Calculated properties

ThZrF₈ (P4̄2m, no. 111) | r2SCAN | density ρ 6.20 g/cm³ | energy above the lowest-energy combination of other phases 33 meV/atom | cohesive energy 6.09 eV atom⁻¹
Li5NiCuSi2 (P3m1) | PBEsol | density ρ 3.12 g/cm³ | DOS(EF) 0.42 per eV per atom
LiRhTiO₄ (Imma, no. 74) | r2SCAN+rVV10 | density ρ 5.03 g/cm³ | energy above the lowest-energy combination of other phases 11 meV/atom | cohesive energy 5.69 eV atom⁻¹; vs measured: LiRhTiO4 (spinel, Fd-3m): density = 4.94 g/cm³ (X-ray)
TlZnS₂ (P3̄m1, no. 164) | r2SCAN+rVV10 | density ρ 6.20 g/cm³ | energy above the lowest-energy combination of other phases 59 meV/atom | cohesive energy 3.14 eV atom⁻¹
LiTi3O3 (Pm-3m), no spin | r2SCAN | density ρ 4.67 g/cm³ | cohesive energy 5.93 eV atom⁻¹ | DOS(EF) 0.705 per eV per atom
ordered NaTa₀.₅Nb₀.₅O₃ (R3, no. 146) | r2SCAN+rVV10 | density ρ 5.47 g/cm³ | energy above the lowest-energy combination of other phases 25 meV/atom | cohesive energy 6.28 eV atom⁻¹
HfNI (hafnium nitride iodide) (P2₁/m, no. 11) | r2SCAN+D4 | density ρ 6.93 g/cm³ | energy above the lowest-energy combination of other phases 171 meV/atom
Zr₂OsN₂ (I4/mmm, no. 139) | r2SCAN | density ρ 10.56 g/cm³ | cohesive energy 7.30 eV atom⁻¹ | DOS(EF) 0.31 per eV per atom
LiPt2Cu (P-6m2) | r2SCAN | density ρ 13.99 g/cm³ | cohesive energy 4.60 eV atom⁻¹ | DOS(EF) 0.34 per eV per atom
LiBi₃O₄I₂ (Amm2, no. 38) | r2SCAN | density ρ 7.51 g/cm³ | energy above the lowest-energy combination of other phases -36 meV/atom | cohesive energy 3.55 eV atom⁻¹
CsZn2Cl5 (P31m) | r2SCAN+rVV10 | density ρ 3.38 g/cm³ | energy above the lowest-energy combination of other phases -7 meV/atom | cohesive energy 3.04 eV atom⁻¹
Ca₃NiN (Pm3̄m, no. 221) | r2SCAN | density ρ 2.94 g/cm³ | energy above the lowest-energy combination of other phases 223 meV/atom | cohesive energy 3.50 eV atom⁻¹ | DOS(EF) 0.40 per eV per atom